Simulation summary

| Crystal | Symmetry | System | Functional | Remark | V/N [Å^3/atom] |
|---|---|---|---|---|---|
| Ge2Sn5Si | Cmm2 | -1.5% biaxial strain in the (001) plane | GFN1-xTB (tight binding) | doubtful: it relaxed to a cell whose proportions differ from the given one's by over 8% | 30.0 |